crystal & symmetry & system & method & remark & result & measured \\
\hline
post-aragonite SrCO3 & Pmmn, #59 & - & MS-PBEl & - & formation energy per atom -2.14 eV atom⁻¹ & SrCO3 (Pnma): formation enthalpy -1220.1 kJ/mol, or -2.5291 eV/atom (298 K) \\
Ta3Rh & Pm-3n & - & PBEsol & - & volume per atom 16.7 Å^3/atom & - \\
Ca2CdI5Br & Cm & - & HSE06+D3(BJ) & - & bulk modulus 18 GPa & - \\
As1 Cd1 Cs1 & P4/nmm, #129 & - & PBEsol & without LO-TO splitting & highest-frequency Γ mode without LO–TO splitting 169 1/cm & - \\
Cs2HgPo2 & C2/m & +1% uniaxial strain along [001] & PBEsol & - & lattice parameter along the a axis 16.88 Å; unit cell dimension b 5.807 Å; c 5.331 Å; mass per unit volume 5.729 g/cc; average distance from each atom to its closest neighbor 3.207 Å; smallest first-neighbour distance of polonium 2.716 Å & - \\
Pt1 Si1 Ti1 & F-43m, #216 & - & GLLB-SC & - & calculated band gap 1.48 eV & - \\
ordered Na0.5K0.5In0.5Ga0.5F3 & F-43m, #216 & +4.5% shear deformation between [001] and [110] & PBEsol & without LO-TO splitting & highest-frequency Γ mode without LO–TO splitting 523 1/cm & - \\
NbMo2Si6 & C222 & - & LDA & doubtful: it includes the strain energy of another functional's geometry & formation energy per atom -0.57 eV atom⁻¹ & - \\
Cu3 S4 Sb1 & P-43m, #215 & +2.4% axial strain along [111] at fixed cross-section & PBEsol & - & density of states within about 0.2 eV of the Fermi energy 0.320 states/eV per atom; energy difference ΔE with respect to the unstrained lattice 4.234 meV per atom; uniaxial stress (+ tensile, − compressive) 2.891 GPa & - \\
B2 CsBr & - & - & PBEsol & - & arithmetic mean of the Voigt and Reuss shear moduli 9.51 GPa; VRH Young's modulus 23.79 GPa; elastic tensor component C11 31.24 GPa; elastic tensor component C12 8.19 GPa; elastic tensor component C44 8.37 GPa & shear modulus 9 GPa (polycrystal, 260 K, Hill average computed from single-crystal elastic constants), Young's modulus 22 GPa, C11 30.7 GPa, C12 8.4 GPa (single crystal, 293 K, ultrasonic), C44 7.6 GPa (single crystal, 298 K, adiabatic) \\
C1 Hf1 In1 Ti2 & P4/mmm, #123 & - & WC & - & density of states within about 0.2 eV of the Fermi energy 0.744 states/eV per atom & - \\
Ge2 La2 Se1 & R-3m, #166 & - & PET-OMAD-S (machine-learned potential) & - & frequency of the lowest Γ-point optical mode (negative values denote imaginary frequencies) 80.71 1/cm & - \\
ordered PtBr0.5Cl2.5I & Cm, #8 & - & r2SCAN+D3(BJ) & doubtful & bulk modulus 28 GPa & - \\
trigonal Ti2C & R-3m, #166 & - & LDA & - & density of states within about 0.2 eV of the Fermi energy 0.601 states/eV per atom; ⟨vF⟩ 3.042 10⁵ m/s & - \\
CdMgSSe & P-4m2 & - & AM05 & - & conduction-band effective mass 0.16 m_0 & - \\
F1 Pt1 Sr1 & R-3m, #166 & - & r2SCAN & - & mass per unit volume 8.052 g/cc; average distance from each atom to its closest neighbor 2.475 Å; lattice parameter along the a axis 4.296 Å; c 23.35 Å; mean Sr-site bond distance (CN = 4) 2.596 Å & - \\
Ba2 Ir1 O6 Zn1 & Fm-3m, #225 & -1% equibiaxial strain in (001) & LDA & not the ground state & density of states within about 0.2 eV of the Fermi energy 0.690 states/eV per atom; spin polarisation in the vicinity of the Fermi level 17.46 %; largest local magnetic moment (spin contribution) 0.846 Bohr magnetons & - \\
Rb2 S2 Te1 & Cmc2_1, #36 & - & LDA & - & volume per atom 29.2 Å^3/atom & - \\
F3 Sn1 Tl1 & R-3, #148 & - & rVV10 & without LO-TO splitting & highest-frequency Γ mode without LO–TO splitting 376 1/cm & - \\
Cu2InGaSe2S2 & Fmm2 & -1.5% uniaxial strain along [010] & SevenNet-0 (machine-learned potential) & without LO-TO splitting & highest-frequency Γ mode without LO–TO splitting 282 1/cm & - \\
Zn3Al & C2/m & - & optB88-vdW & - & bulk modulus 74 GPa & - \\
Cs1 Nd1 O2 & R-3m, #166 & - & r2SCAN & - & frequency of the lowest Γ-point optical mode (negative values denote imaginary frequencies) 46.30 1/cm & - \\
Nb2 V1 & P-3m1, #164 & - & TASK & - & density of states within about 0.2 eV of the Fermi energy 1.446 states/eV per atom & - \\
Mg2 Pt3 Zr1 & P4/mmm, #123 & in the unit cell of Mg2TaPt3 & PBEsol & - & density of states within about 0.2 eV of the Fermi energy 0.390 states/eV per atom; Drude plasma energy ħω_p averaged over directions 5.826 eV; in-plane Drude plasma frequency 5.799 eV; c-axis Drude plasma frequency 5.880 eV; orientation-averaged ρλ product 11.62 10⁻¹⁶ Ω m²; resistivity–mean free path product in the basal plane 11.50 10⁻¹⁶ Ω m² & - \\